DFT results

| crystal | case | theory | remark | ΔE_diss(0 K) [eV] |
|---|---|---|---|---|
| the gas-phase dissociation InMe(NMe2)⁺ → InMe + NMe2⁺ (rearranged) | - | ωB97M-V//ωB97X-D3(BJ) | not checked against measurements | 0.68 |
| gas-phase dissociation P(OH)(OiPr)2⁺ → P(OH)(OiPr)⁺ + OiPr | - | ωB97M-V//ωB97X-D3(BJ) | not checked against measurements | 2.46 |
| gas-phase dissociation TiCl4(thf)⁻ → TiCl3(thf)⁻ + Cl | thf: tetrahydrofuran | ωB97M-V//ωB97X-D3(BJ) | not checked against measurements; far from the other functionals | 4.26 |
| the gas-phase dissociation Zr(tBu)(OMe)3⁻ → Zr(OMe)3⁻ + tBu | - | ωB97M-V//ωB97X-D3(BJ) | not checked against measurements; the ion is at best metastable | 1.97 |
| gas-phase reaction LaCl2(NiPr2)⁻ → LaCl2⁻ + NiPr2 | - | ωB97M-V//ωB97X-D3(BJ) | not checked against measurements | 3.39 |
| dissociation of gaseous SbCl2(NiPr2)⁺ into SbCl(NiPr2) and Cl⁺ | - | ωB97M-V//ωB97X-D3(BJ) | not checked against measurements; the ion is at best metastable | 8.73 |
| the gas-phase dissociation Se(NH2)(NHtBu)⁻ → Se(NHtBu)⁻ + NH2 | - | ωB97M-V//ωB97X-D3(BJ) | not checked against measurements; the ion is at best metastable | 0.65 |
| gas-phase dissociation YH(OiPr)2⁻ → YH(OiPr) + OiPr⁻ | - | ωB97M-V//ωB97X-D3(BJ) | not checked against measurements | 3.77 |
| gas-phase dissociation Co(CO)(NO)(py)⁻ → Co(CO)(NO)⁻ + pyridine | py: pyridine | ωB97M-V//ωB97X-D3(BJ) | not checked against measurements; spin-contaminated | 0.66 |
| the gas-phase dissociation NiH(iPr-amd)⁺ → Ni(iPr-amd) + H⁺ | iPr-amd: N,N'-diisopropylacetamidinato | ωB97M-V//ωB97X-D3(BJ) | not checked against measurements; a ground state's spin is unsure | 8.83 |
| the gas-phase dissociation MoCl2(NCMe)2⁻ (rearranged) → MoCl(NCMe)2⁻ + Cl | NCMe: acetonitrile | ωB97M-V//ωB97X-D3(BJ) | not checked against measurements; the ion may have a lower form | 3.46 |
| gas-phase dissociation Se(NH2)(OtBu)⁺ → Se(OtBu) + NH2⁺ | - | ωB97M-V//ωB97X-D3(BJ) | not checked against measurements | 5.85 |
| gas-phase dissociation WHEt5⁺ (rearranged) → WEt5 + H⁺ | - | ωB97M-V//ωB97X-D3(BJ) | not checked against measurements | 10.07 |
| gas-phase dissociation CrO2(OH)(OtBu)⁻ → CrO(OH)(OtBu)⁻ + O | - | ωB97M-V//ωB97X-D3(BJ) | not checked against measurements; the double hybrid and the other functionals disagree | 5.05 |
| gas-phase dissociation SeCl(OSiMe3)⁺ → SeCl⁺ + OSiMe3 | - | ωB97M-V//ωB97X-D3(BJ) | not checked against measurements | 3.96 |
| gas-phase dissociation InMe(NiPr2)⁺ → InMe + NiPr2⁺ (rearranged) | - | ωB97M-V//ωB97X-D3(BJ) | not checked against measurements | 0.11 |